Computed values

With DD-r²SCAN, we obtain for a Ga-for-In substitution complexed with the In vacancy (GaIn–VIn) in bixbyite indium sesquioxide in No. 206 (6-fold O-coordinated In site (mean distance 2.19 Å) and 6-fold O-coordinated In site (mean distance 2.19 Å), total magnetic moment 1 μB for q = -2 and 0 μB for q = -3, metastable configuration for q = -3) (remark: one charge is never the lowest (negative U); such values missed their lab check) a vertical optical transition energy for electron ionization at q = -3 of 2.08 eV.
Calculations on a Se-for-O substitution (SeO) in monoclinic zirconium oxide (at the O site with 4 Zr neighbors (average distance 2.21 Å), spin moment 1 μB in the +5 charge state and 0 μB in the +4 charge state) with HISS (remark: it has rearranged away from the named sites; one charge is never the lowest (negative U); an unsure charge correction; the host also self-traps holes; such values missed their lab check) yield an optical ionization energy (vertical) for hole detrapping from charge +5 of 1.68 eV.